Simulation summary

With PBEsol, we obtain for CuAlTe2 (space group P3m1) (-1% biaxial strain in the (0001) plane) (remark: without LO-TO splitting) a highest zone-center phonon of 342 cm⁻¹.

Calculations on ordered In0.5Ga1.5O3 (space group Cm) with PBE yield an electron effective mass of 0.22 electron masses.

With r2SCAN0, we obtain for PbCdS2 (space group R-3m) a theoretical band gap of 2.27 eV.

Calculations on MgBe3O4 (space group I-42m) with PBE yield a volume of 8.1 Å³ per atom.